First-principles data

Ir4YMg [F-43m]; DFT (PBEsol); electronic density of states near the Fermi level (within about 0.4 eV): 0.816 states/eV per atom; VRH shear modulus G: 70.28 GPa; aggregate Young's modulus Y (VRH): 190.2 GPa; elastic stiffness c11: 270.1 GPa; elastic stiffness c12: 188.4 GPa; elastic stiffness c44: 101.1 GPa